{"compound": "CsAgBr2", "space_group": "#63", "method": "r²SCAN+rVV10", "modulus of rigidity (G) [GPa]": 8, "modulus of elasticity [GPa]": 22}
{"compound": "LiMgBeSi2B11", "space_group": "#36", "method": "r²SCAN", "modulus of rigidity (G) [GPa]": 134, "modulus of elasticity [GPa]": 313}
{"compound": "Cu2NiSn", "space_group": "Pmmn", "method": "r²SCAN", "modulus of rigidity (G) [GPa]": 49, "modulus of elasticity [GPa]": 133}
{"compound": "Rb2Na3InO4", "space_group": "#58", "method": "r²SCAN+rVV10", "modulus of rigidity (G) [GPa]": 25, "modulus of elasticity [GPa]": 65}
{"compound": "Ti5CN3", "space_group": "#166", "method": "r²SCAN", "modulus of rigidity (G) [GPa]": 131, "modulus of elasticity [GPa]": 336}
{"compound": "L12 PtCu3", "method": "r²SCAN", "modulus of rigidity (G) [GPa]": 61, "modulus of elasticity [GPa]": 166}
{"compound": "MnGaO3", "space_group": "#2", "method": "r²SCAN", "modulus of rigidity (G) [GPa]": 89, "modulus of elasticity [GPa]": 232}
{"compound": "Zr3Ni2CuSn3", "space_group": "#44", "method": "r²SCAN+rVV10", "modulus of rigidity (G) [GPa]": 77, "modulus of elasticity [GPa]": 193}
{"compound": "CuO2", "space_group": "#14", "method": "r²SCAN+U+rVV10", "modulus of rigidity (G) [GPa]": 54, "modulus of elasticity [GPa]": 142}
{"compound": "NaRh4Ga2Bi2", "space_group": "P4/mmm", "method": "r²SCAN", "modulus of rigidity (G) [GPa]": 23, "modulus of elasticity [GPa]": 61}
{"compound": "YZn(PO4)(SO4)", "space_group": "#119", "method": "r²SCAN", "modulus of rigidity (G) [GPa]": 47, "modulus of elasticity [GPa]": 124}
{"compound": "Mo4NiGe3", "space_group": "I4/mcm", "method": "r²SCAN", "modulus of rigidity (G) [GPa]": 90, "modulus of elasticity [GPa]": 239}